{"formula": "CaPbTl2Se2Cl2", "sg": "R3m", "xc": "LDA", "electron effective mass [m₀]": 0.52}
{"formula": "C6H8N2O2S", "sg": "P21/c", "xc": "HSE06+D3(BJ)", "remark": "doubtful", "electron effective mass [m₀]": 1.80}
{"formula": "La4PtO8", "sg": "Cmmm", "case": "under an applied pressure of 1.5 GPa", "xc": "PBEsol", "electron effective mass [m₀]": 0.57}
{"formula": "CdLi2SiTe4", "sg": "I-42m", "xc": "r2SCAN", "remark": "doubtful", "electron effective mass [m₀]": 0.26}